Computed values

Formula, Symmetry, Case, Functional, Average DOS within approximately ±0.4 eV of the Fermi level [states/eV per atom]
TaB, Cmcm, "substitutional hafnium impurity at the tantalum site (HfTa), 1 in 14", DFT (PBEsol), 0.191